Computed values

r²SCAN molecular dynamics run on freely suspended single-layer graphene, one impact of a neutral 5 eV Cl atom, incident along the normal, on a line that passes 1.10 Å from C at the top and 1.11 Å from C at the top, slab at 0 K (remark: not checked against measurements; one trajectory, not a mean) finished: energy along the normal that the reflected Cl lacks to escape = 0.04 eV, lateral kinetic energy of the reflected Cl (as it comes clear) = 0.2 eV